DFT results

crystal; space group; case; method; remark; result
IrNi₂Si₆; #139; -; LDA; doubtful: it includes the strain energy of another functional's geometry; formation energy -0.50 eV/atom
BaSr₃O₃; #44; -; HSE06; -; volume 27.7 Å³/atom
KInI₃; #148; -; LDA; without LO-TO splitting; highest zone-center phonon frequency 133 cm-1
La₂Ni₁₇; #166; -; PBEsol; -; net magnetic moment 0.35 μB/atom
Ag2Te2S; C2/m; -; PBEsol; -; volume 26.1 Å³/atom
Sn₃Se₂Te; #36; -; rev-vdW-DF2; -; volume 34.4 Å³/atom
Pd₈Ag; #139; +3.6% biaxial strain in the (001) plane; PBEsol; -; volume 15.0 Å³/atom
In4Al3P6Sb; R3m; -; r²SCAN; -; mean electron effective mass 0.13 m_e
Cs2KRbTe6; Cm; -; PBEsol; -; formation energy -0.72 eV/atom
alpha-titanium(III) chloride; -; -; LDA; -; largest spin moment on one atom 1.015 μB
BaPbCl₄; #123; -; QSGW; -; calculated smallest direct gap 6.485 eV
ZrCo₅; #216; -; LDA; -; lowest optical phonon at the zone centre (negative if imaginary) 117.6 cm⁻¹
BiNi2GaO6; R3; -; HSE06; -; volume 10.6 Å³/atom
Cs2InBiI6; Fm-3m; +3% biaxial strain in the (111) plane; PBEsol; -; volume 48.4 Å³/atom
cobalt disilicide (CoSi₂); #191; -; PET-OMat-S (machine-learned potential); -; energy relative to the I4/mcm structure 654.3 meV/atom
Rb2PbSe2O8; R-3m; -; DSH; -; calculated smallest direct gap 7.506 eV
Rb₂AgP; #63; -; MS-PBEl; -; volume 33.0 Å³/atom
Cs3NbSe2Te2; Fmm2; -; PBEsol; -; mean electron effective mass 0.93 m_e
Nb₂MoAl₇Co; #8; -; PBEsol; without LO-TO splitting; highest zone-center phonon frequency 398 cm-1
Pd₂CuSn₄; #166; -; PBEsol; -; volume 20.4 Å³/atom
Ti2Ta2Nb2C3; C2/m; -0.75% biaxial strain in the (001) plane; r²SCAN; -; "density of states within about 0.2 eV of the Fermi level 0.412 states/eV per atom; energy relative to the unstrained cell 1.970 meV/atom; mean in-plane stress, positive in tension -3.074 GPa"
V3InN; Cmcm; -; LDA; -; density of states within about 0.2 eV of the Fermi level 0.846 states/eV per atom
CoNiAg2; P-6m2; -; SevenNet-l3i5 (machine-learned potential); -; lowest optical phonon at the zone centre (negative if imaginary) 32.71 cm⁻¹
CrAu₅; #65; -1.2% uniaxial strain along [010]; PET-OMat-S (machine-learned potential); -; volume 17.4 Å³/atom